Calculated properties

Sc-Ag-Cu-Ga compound Sc4AgCu2Ga (space group R-3m, #166), (10-10) slab, 5.4-Å-thick slab by vdW-DF2 => DOS within ~0.2 eV of E_F 0.948 states/eV per atom
Ta-Au-Al compound Ta2AuAl (space group P4/mmm, #123), (110) slab, 6.0-Å-thick slab by DFT (LDA) => DOS within ~0.2 eV of E_F 0.976 states/eV per atom
TiAg4 (space group I4/m), (100) surface, 9.6 Å film by HSEsol => DOS within ~0.2 eV of E_F 0.490 states/eV per atom
Ti-In compound Ti3In (space group Pm-3m, #221), (111) slab, 11.9-Å-thick slab by DFT (r2SCAN) => DOS within ~0.2 eV of E_F 1.411 states/eV per atom
Nb-Ru-Al compound NbRu2Al (space group P4/mmm, #123), (110) slab, 8.7-Å-thick slab by r²SCAN+rVV10 => DOS within ~0.2 eV of E_F 0.498 states/eV per atom
Ba-Rh-Sn compound BaRh2Sn (space group P6_3/mmc, #194) by BLYP => DOS within ~0.2 eV of E_F 0.677 states/eV per atom
Cu-Zn-Ga compound CuZn3Ga (space group Cmcm, #63), (110) slab, 8.1-Å-thick slab by vdW-DF-C09 => DOS within ~0.2 eV of E_F 0.314 states/eV per atom
iron cobalt gallium silicide (FeCoGaSi) (space group F-43m, #216) by DFT (PBEsol) => DOS within ~0.2 eV of E_F 0.598 states/eV per atom, Fermi velocity averaged over the Fermi surface 2.254 10⁵ m/s, polycrystalline shear modulus in the Voigt-Reuss-Hill approximation 95.73 GPa, Hill-averaged Young's modulus 252.0 GPa, C11 333.3 GPa, C12 176.2 GPa
Co-Ni-Cu compound CoNiCu (space group P4mm, #99), (110) slab, 6.9-Å-thick slab by optB88-vdW => DOS within ~0.2 eV of E_F 1.307 states/eV per atom, spin polarization P close to the Fermi level -71.81 %, maximum local spin moment 1.829 μB
scandium copper germanide (ScCuGe) (space group P-62m, #189), (10-10) slab, 16.7-Å-thick slab by DFT (r2SCAN) => DOS within ~0.2 eV of E_F 0.237 states/eV per atom
nickel silicide (Ni3Si4) (space group R-3m, #166) by MVS => DOS within ~0.2 eV of E_F 0.306 states/eV per atom
Co-Ni compound CoNi3 (space group P-6m2, #187), (11-20) slab, 3.7-Å-thick slab by hybrid DFT (HSE06) (remark: doubtful: the cells may be in different spin or electronic states, so their differences needn't come from the stated change) => DOS within ~0.2 eV of E_F 0.199 states/eV per atom, spin polarization P close to the Fermi level 22.40 %, maximum local spin moment 2.265 μB
Ag-Cu-In compound AgCu3In (space group P-1, #2) by DFT (PBEsol) => DOS within ~0.2 eV of E_F 0.283 states/eV per atom, polycrystalline shear modulus in the Voigt-Reuss-Hill approximation 34.46 GPa, Hill-averaged Young's modulus 94.26 GPa, Hill-averaged Poisson ratio 0.368, longitudinal sound speed in the polycrystalline material 4.171 km/s, shear sound speed (polycrystalline) 1.908 km/s
MoRuGe (space group P-6m2), (11-20) surface, 4.2 Å film by DFT (r2SCAN) => DOS within ~0.2 eV of E_F 0.797 states/eV per atom
Fe3N2 (space group Pnma), (001) surface, 5.5 Å film by DFT (PBEsol) => DOS within ~0.2 eV of E_F 0.719 states/eV per atom, spin polarization P close to the Fermi level -59.52 %, maximum local spin moment 2.114 μB
Au-Sn-Bi compound AuSnBi2 (space group Pmmn, #59) by PBEsol+D3(BJ) => DOS within ~0.2 eV of E_F 0.476 states/eV per atom